Calculated properties

Calculations on a free-standing 2.94 nm thick (110) film of MoSi2 in I4/mmm (13 atomic layers, with 5.6 H atoms/nm² adsorbed in an ordered layer on the top face, 300 K, current along [1-1-1]) with r2SCAN meta-GGA (remark: not checked against measurements) yield a conductance per unit width in the ballistic limit (Fermi energy shifted by -0.2 eV) of 8.47 G₀/nm, a conductance per unit width in the ballistic limit (Fermi energy shifted by -0.1 eV) of 7.59 G₀/nm, a conductance per unit width in the ballistic limit (Fermi energy shifted by +0.1 eV) of 7.95 G₀/nm and a conductance per unit width in the ballistic limit (Fermi energy shifted by +0.2 eV) of 7.79 G₀/nm. Calculations on an isolated 2.14 nm thick (001) slab of tetragonal Ru2Al3 in I4/mmm, no. 139 (15 atomic planes, Al termination top and bottom, bulk-truncated d_12(Al–Ru) = 1.26 Å, 300 K, I ∥ [110]) with PBEsol + non-self-consistent spin-orbit coupling on rescaled r2SCAN geometries (remark: not checked against measurements) yield a conductance per unit width in the ballistic limit (Fermi energy shifted by -0.2 eV) of 16.3 G₀/nm, a conductance per unit width in the ballistic limit (Fermi energy shifted by -0.1 eV) of 14.7 G₀/nm, a conductance per unit width in the ballistic limit (Fermi energy shifted by +0.1 eV) of 12.6 G₀/nm and a conductance per unit width in the ballistic limit (Fermi energy shifted by +0.2 eV) of 11.6 G₀/nm.